First-principles data

an O vacancy with added F near the interface of SiO2 on the polar faces of 4H-SiC (5.0 Å into the amorphous SiO2 from interface 1, the Si face, (0001), of 4H-SiC against SiO2) was studied in HISS (remark: one site in one model; shallow levels aren't counted), where its stable charge with the Fermi level at the VBM of 4H-SiC equals 1 e and its stable charge with the Fermi level at the CBM of 4H-SiC equals 0.00 e.